DFT results

According to HSE06, NbTa3CN3 (P3m1) has an E_f of -1.05 eV atom⁻¹. At the PBEsol level, Ge5SSe3Te (R3m) shows an E_f of -0.21 eV atom⁻¹. At the r2SCAN level, Zn5Cu4 (I4/mmm) shows a lowest zone-center optical phonon frequency (negative if imaginary) of 90.70 cm⁻¹. According to HSE06, Hg4Zn2SeTe5 (Cm) has a CBM effective mass of 0.04 m0.